Simulation summary

With r2SCAN meta-GGA, we obtain for an O atom (bonded to 2 In and 1 Ga; 3.39 Å from the defect) at interstitial H (charge -1; as H on metal; nearest metals In at 2.1 Å, In at 2.1 Å, Zn at 2.7 Å, Ga at 2.7 Å and In at 2.7 Å) in InGaZnO4 with an amorphous structure (remark: not checked against measurements; a learned potential made the glass; usually not the lowest form at this charge; without the cell's charged background, about 0.2 eV higher per unit of positive charge; with the core hole its sign may differ) an initial-state ΔBE(O 1s) vs. the O mean in the defect-free film of -0.27 eV and an O 1s binding energy shift in the initial-state approximation, relative to the same atom without the defect of -0.28 eV.